First-principles data

Task: estimate the PBEsol result for a (010) film of SrRuSi2 (about 8 Å thick (on the ordered crystal's own axes), with Fe for the outermost Ru).
Answer: mean distance to the closest neighbouring atom 2.507 Å, vertical distance between the top and bottom atoms 6.511 Å and distance from a substituted site to the nearest host atom in the film 2.249 Å